formula	space group	case	theory	average lattice parameter a referred to the host unit cell [Å]
TiN	Fm-3m	ordered alloy with Cr on 1 of 8 Ti sites, neutral Ti7CrN8 cell of symmetry Fm-3m	RPBE	4.257